At the r2SCAN meta-GGA level, Hf4Ba7O13 in I4/mmm shows a G of 50 GPa and a Young's modulus (Y) of 119 GPa. At the r2SCAN meta-GGA level, Ag2ZnSiO4 in Pc shows a G of 18 GPa and a Young's modulus (Y) of 51 GPa. At the r2SCAN meta-GGA level, BeNi2Si in Pmn2_1 shows a G of 74 GPa and a Young's modulus (Y) of 199 GPa. At the r2SCAN meta-GGA level, ZnCu16Sr7O24 in P1 shows a G of 47 GPa and a Young's modulus (Y) of 123 GPa. According to r2SCAN meta-GGA, MnTi2O5 in Cmcm has a G of 66 GPa and a Young's modulus (Y) of 176 GPa. At the r2SCAN meta-GGA level, Ti2AgC in R-3m shows a G of 66 GPa and a Young's modulus (Y) of 169 GPa. At the r2SCAN meta-GGA level, PtCo3 in Pm-3m shows a G of 100 GPa and a Young's modulus (Y) of 259 GPa. At the r2SCAN meta-GGA level, C14 Laves phase Au2K shows a G of 24 GPa and a Young's modulus (Y) of 64 GPa. According to r2SCAN meta-GGA, AlRh2Na in Fm-3m has a G of 61 GPa and a Young's modulus (Y) of 160 GPa. At the r2SCAN+rVV10 level, ScAsO4 (scandium orthoarsenate) in P2_1/c shows a G of 122 GPa and a Young's modulus (Y) of 306 GPa. At the r2SCAN meta-GGA level, Ga3MgLa3Ge2O14 in P321 shows a G of 44 GPa and a Young's modulus (Y) of 118 GPa. At the r2SCAN meta-GGA level, RuB (ruthenium monoboride) in I4_1md shows a G of 148 GPa and a Young's modulus (Y) of 383 GPa. At the GGA-PBEsol level, CsBaBi2Nb3O12 in R32 shows a G of 22 GPa and a Young's modulus (Y) of 55 GPa. According to r2SCAN+rVV10, Sn2HgEuP2 in P-3m1 has a G of 21 GPa and a Young's modulus (Y) of 53 GPa. At the r2SCAN meta-GGA level, RuCu in R-3m shows a G of 99 GPa and a Young's modulus (Y) of 259 GPa. At the r2SCAN+rVV10 level, CsCdThPSe2 in Cmcm shows a G of 21 GPa and a Young's modulus (Y) of 52 GPa.